First-principles data

- YInBi₂(110) surface (space group P4/mmm, tetragonal), 5.9-Å-thick slab: DFT-HSE06 (remark: doubtful: it includes the strain energy of another functional's geometry) specific surface energy 0.41 J m-2